- spinel Ni3S4: DFT (r2SCAN) lattice constant a 9.386 Å; vs experiment: a = 9.48 Å
- Ga8P7As (space group R3), N substituting for P (site 3 of 3), 1 in 14: DFT (r2SCAN) lattice constant a 9.396 Å, length of lattice vector c 11.55 Å, average bond length at the dopant site (4 nearest neighbors) 2.062 Å, change in cell volume per atom -3.159 %
- MgPbBr4 (magnesium lead bromide) (space group P2/m, #10): r²SCAN+D3(BJ) lattice constant a 6.286 Å, cell parameter along the b axis 4.030 Å, length of lattice vector c 7.356 Å
- LiHAlPO5 (space group P-1), Ge substituting for P, 1 in 4: hybrid DFT (HSE06) lattice constant a 5.119 Å, cell parameter along the b axis 5.238 Å, length of lattice vector c 7.113 Å, average bond length at the dopant site (4 nearest neighbors) 1.746 Å, change in cell volume per atom 3.172 %